Calculated properties

r²SCAN+rVV10 run on wurtzite GaN co-doped with Be (16.7% of cation sites) and Hf (16.7% of cation sites), no applied stress, one SQS realization with cell contents Ga₃₂Be₈Hf₈N₄₈ (remark: not checked against measurements) finished: electromechanical coupling coefficient k_t² = 9.0 %
DFT (PBEsol) run on cadmium-doped wurtzite ZnS (16.7% of cation sites), no applied stress, one SQS realization with cell contents Zn₄₀Cd₈S₄₈ (remark: not checked against measurements) finished: electromechanical coupling coefficient k_t² = 0.4 %
r2SCAN meta-GGA run on wurtzite ZnO co-doped with Na (25% of cation sites) and Al (25% of cation sites), no applied stress, one SQS realization with cell contents Zn₂₄Na₁₂Al₁₂O₄₈ (remark: not checked against measurements) finished: electromechanical coupling coefficient k_t² = 11.7 %